| formula | case | theory | remark | result |
|---|---|---|---|---|
| a-InGaZnO (In:Ga:Zn = 1:4:1) | O atom (bonded to 3 Ga; 2.49 Å from the defect) at an O vacancy holding two H (charge +2; as one H on metal and a hydroxyl; the missing O was bonded to 1 In and 2 Ga; nearest metals Ga at 1.6 Å, Ga at 2.0 Å, In at 2.6 Å, Ga at 3.2 Å and Ga at 3.3 Å) | DFT (r2SCAN) | such values missed their lab check; a learned potential made the glass | quadrupole coupling C_Q of ¹⁷O 5.98 MHz; field-gradient asymmetry η 0.71 |
| a-InGaZnO (In:Ga:Zn = 5:1:3) | O atom (bonded to 2 In and 2 Zn; 3.26 Å from the defect) at an O vacancy holding two H (charge 0; as two H on metals; the missing O was bonded to 2 In and 1 Zn; nearest metals In at 2.1 Å, In at 2.1 Å, Zn at 2.2 Å, In at 3.2 Å and Zn at 3.2 Å) | LAK on r²SCAN geometries | such values missed their lab check; a learned potential made the glass | quadrupole coupling C_Q of ¹⁷O 4.93 MHz |
| amorphous InGaZnO4 with a low mass density of 5.53 g cm⁻³ | O atom (bonded to 1 Ga and 2 Zn; 2.52 Å from the defect) at an O vacancy holding two H (charge +2; as one H on metal and a hydroxyl; the missing O was bonded to 2 In and 2 Zn; nearest metals In at 1.9 Å, In at 2.1 Å, Zn at 2.4 Å, Zn at 3.1 Å and Ga at 3.6 Å) | DFT (r2SCAN) | such values missed their lab check; a learned potential made the glass | quadrupole coupling C_Q of ¹⁷O 4.61 MHz; field-gradient asymmetry η 0.22 |
| a-InGaZnO (In:Ga:Zn = 4:1:1) | O atom (bonded to 2 In, 1 Ga and 1 Zn at 2.04 to 2.22 Å), sample 4, generated by quenching, no defect introduced | HSE06 on r²SCAN geometries | such values missed their lab check; a learned potential made the glass | quadrupole coupling C_Q of ¹⁷O 3.27 MHz |
| amorphous In-Ga-Zn oxide (In:Ga:Zn = 2:3:1) | O atom (bonded to 1 In, 2 Ga and 1 Zn; to 1 In, 1 Ga and 1 Zn without the defect; 3.50 Å from the defect) at an O vacancy holding one H (charge +1; as H on metal; the missing O was bonded to 1 In, 2 Ga and 1 Zn; nearest metals Ga at 2.0 Å, Ga at 2.2 Å, Zn at 2.2 Å, In at 2.6 Å and Ga at 2.9 Å) | HSE06 on r²SCAN geometries | such values missed their lab check; a learned potential made the glass; includes a lasting rearrangement of the glass; the sign means little, as η is near 1 | quadrupole coupling C_Q of ¹⁷O -2.81 MHz |
| amorphous In-Zn oxide (In:Zn = 1:1) | O atom (bonded to 2 In and 2 Zn at 1.94 to 2.36 Å), defect-free, quenched sample 4 | r²SCAN with semicore states | such values missed their lab check; a learned potential made the glass | quadrupole coupling C_Q of ¹⁷O -1.64 MHz |
| a-InGaZnO (In:Ga:Zn = 10:1:1) | O atom (bonded to 4 In; 2.96 Å from the defect) (the lower in coupling of 2 such) at an O vacancy (charge 0; the missing O was bonded to 3 In; nearest metals In at 1.7 Å, In at 2.1 Å, In at 2.1 Å, In at 3.1 Å and In at 3.6 Å) | DFT (r2SCAN) | such values missed their lab check; a learned potential made the glass; the sign means little, as η is near 1 | quadrupole coupling C_Q of ¹⁷O -1.36 MHz; field-gradient asymmetry η 0.96 |
| a-InGaZnO (In:Ga:Zn = 4:2:3) | O atom (bonded to 2 In and 2 Zn; 3.13 Å from the defect) at an O vacancy (charge 0; the missing O was bonded to 1 In, 1 Ga and 1 Zn; nearest metals Ga at 1.6 Å, Zn at 1.7 Å, In at 2.3 Å, In at 3.0 Å and Zn at 3.1 Å) | LAK on r²SCAN geometries | such values missed their lab check; a learned potential made the glass | quadrupole coupling C_Q of ¹⁷O -2.70 MHz |